cobalt at the symmetric [1-10] tilt boundary Σ3 (112) of fcc copper, solute in place of Cu, solute density per area 6.39 nm⁻²
functional: r2SCAN + Landauer transport
remark: this method missed its lab check on pure metals' clean boundaries; the solute hardly binds there; the solute's site lies off the boundary plane; the functionals differ widely on the added resistance; what a magnetic solute adds depends strongly on the functional; may not be converged
specific resistance of one spin channel alone (spin up): 0.227 fΩ m²
specific resistance of one spin channel alone (spin down): 0.720 fΩ m²